Calculated properties

## GaB3NP3 (Pm)
GFN1-xTB (tight binding) results
volume per atom: 12.7 Å^3/atom

## PdGeS (Pca2_1), ε_biax = -0.75% in the (010) plane
PET-MAD-S 1.6 (machine-learned potential) results
volume per atom: 17.2 Å^3/atom